DFT results

- In8Ta3Hf (space group I4/mmm, tetragonal): LDA (remark: doubtful: it includes the strain energy of another functional's geometry) mixing enthalpy with respect to P4/mmm HfIn2 and P4/mmm TaIn2 -3.738 meV atom⁻¹
- Hf3TaIn8 (space group I4/mmm): LDA (remark: doubtful: it includes the strain energy of another functional's geometry) mixing enthalpy with respect to P4/mmm HfIn2 and P4/mmm TaIn2 -2.301 meV atom⁻¹